DFT results

Y8PdGe3Te4 [R-3m]
functional: r2SCAN+rVV10
L* value: 67
a* (CIELAB colour): 4
b*: 2
C*: 5

Be1 Rb2 Te2 [Ibam]
functional: r2SCAN
Eg (r2SCAN, no SOC): 2.88 eV